First-principles data

Formula & Symmetry & System & Method & Remark & Result \\
\hline
V_As near the interface of coherently strained In0.5Ga0.5As on InP(001) & - & 9.6 Å into the In0.5Ga0.5As from interface 2, at a site bonded to 2 Ga + 2 In, Fermi level at the VBM of In0.5Ga0.5As, against grey As & HISS & one site in one model; the defect moves or rebonds away from this site; not converged with the cell's size; not checked against measurements & formation energy of the -3 charge state 6.80 eV \\
monoclinic HfO2 & - & silicon-tungsten pair (Si_Hf–W_Hf), charge -2, spin 1, about C1 symmetry, nucleus: O with 1 Si at 1.67 Å and 2 Hf at 2.11 to 2.19 Å, 4.43 Å from the atom with the most spin & HSE06 & may be spin-contaminated & ¹⁷O isotropic hyperfine coupling constant 31.8 MHz; A_dip(¹⁷O) (A∥ = A_iso + 2A_dip) 4.41 MHz; ¹⁷O quadrupolar coupling constant CQ -3.31 MHz; asymmetry parameter of the electric-field-gradient (EFG) tensor 0.62; spin density integrated over the atom's Voronoi cell -0.053 electrons; site-projected net spin of s character (PAW sphere) -0.007 electrons \\
gaseous YPhCl2 & - & name: dichloro(phenyl)yttrium & binary-encounter-Bethe (BEB) theory on Hartree-Fock orbitals with an ωB97M-V threshold & not checked against measurements & electron-impact total ionization cross section (TICS) at 70 eV 22.6 Å²; electron-impact total ionization cross section (TICS) at 100 eV 21.8 Å²; electron-impact total ionization cross section (TICS) at 200 eV 17.1 Å²; electron-impact total ionization cross section (TICS) at 500 eV 9.92 Å²; electron-impact total ionization cross section (TICS) at 1000 eV 5.99 Å² \\
protonolysis reaction Mo(NH2)Cl3(g) + NH3(g) → Mo(NH2)2Cl2(g) + HCl(g) & - & - & ωB97X-D3(BJ) & - & S(products) − S(reactants) at 298 K and 1 bar -7.6 J/(mol K); zero-point energy correction to the reaction enthalpy -8.5 kJ/mol \\
H-saturated 4H-SiC(0001) (one H on each topmost Si) after 12.2 H/nm² of adsorption & - & removal of one surface atom as SiH3(g), simulation cell with a 0.98 nm² cross-section parallel to the surface & HSE06//r2SCAN+rVV10 & not checked against measurements; a rebuilt layer, which a real surface needn't reach; an upper bound; on the hexagonally stacked one of this polytype's two terraces & removal energy of the most easily removed site found, with surface species providing any ligands 3.07 eV \\
amorphous oxide with a metal composition of In:Ga:Zn = 2:1:2 & - & O atom (bonded to 2 In and 1 Zn; 3.60 Å from the defect) at two interstitial H from a split H2 (charge 0; as one H on metal and a hydroxyl; the metals nearest to either H are In at 1.9 Å, Zn at 2.4 Å, Zn at 2.4 Å, Zn at 2.5 Å and Zn at 2.5 Å) & LAK on r2SCAN geometries & such values missed their lab check; a learned potential made the glass & ¹⁷O quadrupole coupling constant (C_Q) 4.29 MHz \\
α-Al2O3 & #167 & gallium-hydrogen pair (Ga_Al–H_i), net spin moment: 1 μB for charge 0, 0 μB for charge -1 & r2SCAN + one-dimensional multiphonon theory with HSE06 coupling & one charge is never the lowest (negative U); such values missed their lab check badly, and real capture can be far faster & direct MPE electron capture cross section at 300 K (initial charge 0) 1.7e-15 cm² \\
amorphous oxide with a metal composition of In:Ga:Zn = 3:2:1 & - & O atom (bonded to 3 In and 1 Zn; 2.85 Å from the defect) at an O vacancy holding one H (charge +1; as H on metal; the missing O was bonded to 2 In, 1 Ga and 1 Zn; nearest metals In at 2.0 Å, In at 2.1 Å, Ga at 2.7 Å, Zn at 2.9 Å and Zn at 3.0 Å) & r2SCAN & such values missed their lab check; a learned potential made the glass & ¹⁷O quadrupole coupling constant (C_Q) -2.88 MHz; EFG tensor asymmetry 0.79 \\
sinoite (Si2N2O) & - & nickel on the silicon site (Ni_Si), charge -1, spin 3/2, about C1 symmetry, nucleus: Ni with 1 O at 1.78 Å and 3 N at 1.87 to 1.88 Å, part of the defect and with the most spin & HSE06 & not checked against measurements & ⁶¹Ni quadrupole coupling constant 22.7 MHz; asymmetry parameter of the electric-field-gradient (EFG) tensor 0.28 \\
tetragonal SrTiO3(001), SrO-ended, hydroxylated and restructured, bearing OH bridged between two Sr as well as lattice OH, with 5.0 OH nm⁻² replaced by Br & - & removal of one surface atom as SrBr2(g), simulation cell with a 1.21 nm² cross-section parallel to the surface & rev-vdW-DF2//r2SCAN+rVV10 & not checked against measurements; a rebuilt layer, which a real surface needn't reach; an upper bound & removal energy of the most easily removed site found, with surface species providing any ligands 3.59 eV \\
the reaction HI* → H* + I* on Ir(111) precovered with 2.9 PF3 per nm² & - & 1.03 nm² cell & harmonic transition-state theory on r2SCAN+rVV10//rev-vdW-DF2 & the same calculation in rev-vdW-DF2 missed its lab check on clean surfaces' barriers; the saddle is mainly another motion than the bond's breaking & log10 of the forward rate constant in s⁻¹ at 200 °C 11.9; log10 of the forward rate constant in s⁻¹ at 300 °C 12.0; log10 of the forward rate constant in s⁻¹ at 400 °C 12.1; log10 kb (s⁻¹ per site, unit coverages) at 300 °C -3.5 \\
conversion of Si(NH2)(NHSiH3)3 and H2O2 to SiH3(NH2) and Si(NH2)(OOH)(NHSiH3)2 in an aqueous medium & - & undissociated solutes at 1 mol L⁻¹ in pure water, no explicit solvent molecules & DLPNO-CCSD(T)/CBS//B3LYP-D4 plus ωB97M-V/SMD solvation & checked against only a few measurements & Gibbs free energy of reaction at 25 °C -24.0 kJ/mol \\
Co(CH2CHCH2)(CO)3 adsorbed on Si-terminated CoSi2(111) precovered with 5.4 CH3 per nm² & - & 1.49 nm² cell & rev-vdW-DF2 & the surface itself rearranges & net Bader charge of the adsorbate -1.60 e; work function change upon adsorption, ΔΦ 0.18 eV; wavenumber of the stiffest harmonic adsorbate mode 3101 cm-1 \\
an extra La atom in amorphous Ru72B28 & - & relaxed from the largest voids, mean over sites & RPBE on r2SCAN geometries & not checked against measurements; a learned potential made the glass; some hops end in hardly any well; other atoms move most in some hops & solution energy at the saddle point of the lowest-barrier hop, relative to bulk La 3.23 eV \\
oxygen vacancy (V_O) in amorphous tin zinc oxide with Sn:Zn = 1:2 & - & O site with 2 Sn + 2 Zn neighbours, averaged over 5 sites & HSE06 & a learned potential made the glass; probably too shallow; leaves out levels buried in the valence band; some of its traps are shallow in r2SCAN, and may ionise in a larger cell & filled Kohn-Sham defect level relative to the conduction band minimum, charge 0 -1.40 eV \\
*H2O → *OH + *H on Mo(321) predosed with iodine to 6.3 atoms nm⁻² & - & 1.11 nm² of surface per periodic cell & rev-vdW-DF2 & - & TS O···H distance (bond cleavage) 1.28 Å; magnitude of the imaginary frequency at the transition state in the rigid-slab approximation 1395 cm-1; transition-state net Bader charge of the adsorbate -0.42 e; ΔE_ZPE‡ for the forward reaction -0.19 eV \\
NbN & #187 & vacancy-assisted silver migration, substitutional on the N site, paired with a N vacancy, chemical potentials limited by the elemental phases or spontaneous vacancy formation, competing compounds neglected & optB86b-vdW on r2SCAN geometries & the same calculation in r2SCAN missed its lab check; an upper bound; diffusion in real samples may be far faster & Nb-rich activation energy for diffusion via equilibrium vacancies 4.05 eV; N-rich activation energy for diffusion via equilibrium vacancies 6.72 eV \\
a shorted capacitor of wurtzite Al0.67Sc0.33N (0001) between Ti-ended TiN(111) electrodes & - & 8 cation planes thick, ordered alloy with zigzag chains of the rarer cation, rock-salt TiN strained to fit the film, abrupt single-domain model, with Ta in place of the metal of the electrode's first plane at its top interface, polarized away from the top interface, planes counted from the interface that the polarization points away from & r2SCAN+rVV10 & not checked against measurements; the electrode is strained by up to 5.6%; an electrode reconstructed & DOS at the Fermi level in cation layer 7 0.011 per eV per cation; DOS at the Fermi level in cation layer 8 0.045 per eV per cation \\
free-standing (111) slab of polar orthorhombic (Pca21) HfO2 with 6 cation layers & - & polar axis c, with 1 × (OH⁻ added on the positive face and H⁺ added on the negative face), doped with 1 Al for Hf and 1 interstitial H per 45 Å² cell, dopants in the outermost cation layer at the polarization's positive face & r2SCAN+rVV10 & not checked against measurements; sensitive to the arrangement of H & change in vacuum-level offset upon doping (positive-polarization face minus negative-polarization face) 0.15 eV \\
(101) surface of α-cristobalite SiO2 with a single-silanol density of 4.9 nm⁻² & - & etch step (*NH)SiF(CH3)2 + HCl(g) → *NH2 + SiClF(CH3)2(g) (HCl breaking the last Si-N back bond), computational cell spanning 1.63 nm² in the surface plane & HSE06-D3(BJ)//r2SCAN+rVV10 with a CCSD(T) cluster correction & not checked against measurements; a proton is already shared or passed in the adsorbed state & reactant adsorption energy (negative if bound) -0.47 eV \\
aqueous cleavage of the In-O bond of In(OH)2(H2O)-OSn(OH)3 (a cluster model of an oxide of In, Ga, Zn or Sn, such as IGZO or ITO) by F⁻ & - & 3 additional explicit H₂O, etchant at 1 mol L⁻¹, path starting with binding of the new group at the metal center & LC-ωPBE-D3(BJ)/SMD//B3LYP-D4 & this method missed its lab check; the change with temperature is unreliable; the metal has fewer neighbors than in many solids, so may react far more easily than its film; the metal may hold too few waters; ωB97M-V's barriers on metals are below measured ones; forms with a further bridge, which can be much lower, were left out & base-10 logarithm of the per-bond Eyring rate in s⁻¹ at 80 °C and an etchant concentration of 1 mol L⁻¹ 6.9 \\
rutile GeO2 & - & tungsten on the germanium site (W_Ge), charge +1, spin 1/2, about D2h symmetry, nucleus: O with 3 Ge at 1.87 to 1.92 Å, 3.46 Å from the atom with the most spin, mean of 4 alike & HSE06 & - & ¹⁷O isotropic hyperfine coupling constant -5.81 MHz; A_dip(¹⁷O) (A∥ = A_iso + 2A_dip) -1.01 MHz; ¹⁷O quadrupolar coupling constant CQ 8.13 MHz; asymmetry parameter of the electric-field-gradient (EFG) tensor 0.08; spin density integrated over the atom's Voronoi cell 0.006 electrons; site-projected net spin of s character (PAW sphere) 0.001 electrons \\
InP & - & vacancy-hydrogen pair (Vac_In–H_i), charge -1, spin 1/2, about Cs symmetry, nucleus: P with 3 In at 2.51 to 2.53 Å, 4.04 Å from the atom with the most spin, mean of 2 alike & HSE06 & the isotropic part lacks core polarization & isotropic component of the phosphorus-31 hyperfine tensor 56.9 MHz; ³¹P anisotropic hyperfine coupling constant b (A∥ = a + 2b) 6.45 MHz \\
isolated Ag atom dissolved in borosilicate glass (B/Si = 4/15) & - & EF = Eg/2 above the VBM & DD-PBE0 on r2SCAN geometries & not checked against measurements; the glass is a bond-switching model & lowest-energy charge state 1 e \\